Calculated properties

Task: estimate the r2SCAN-D4//ωB97X-D3(BJ) result for the gas-phase silylation reaction SiH2I2 + SiHCl3 → SiHI2SiCl3 + H2 (remark: not checked against measurements).
Answer: H(products) − H(reactants) at 298 K -0.3 kJ/mol